Simulation summary

oxygen on Mo(110) at +0.8% strain by BEEF-vdW (VASP, free layers: 2, layers: 4) -> oxygen adsorption energy (θ = 1/4 ML) -4.09 eV, adsorption energy E_ads of the O added between 1/4 and 1/2 ML -3.80 eV, ΔE_ads(O, 1/2 → 1 ML) -3.27 eV, ν(O–surface) at 1/4 ML coverage 463 cm⁻¹
C diffusion hop along the S_O–Si⁴⁺–O path in Si(001)/SiO₂ interface model B (around site 12, ∠Si–O–Si = 138° and 133°) at a strain of -3.0% by PET-MAD (a learned potential) -> defect formation energy relative to the atom in c-Si 3.92 eV, reaction energy of the hop 0.380 eV
oxidative addition of the H₃Si–I bond to AlH by MP2 (PySCF, basis: jun-cc-pV(Q+d)Z) -> binding energy E_b of the complex 21.80 kJ mol⁻¹, barrier to insertion 19.43 kJ mol⁻¹, energy change of the reaction -198.60 kJ mol⁻¹
(101̄1) ruthenium grain boundary containing an interstitial sulfur impurity in cavity 2 by r²SCAN (our DFT code, on a learned potential's structure, transmission mesh ang: 180) -> area-specific resistance 0.6989 fΩ m²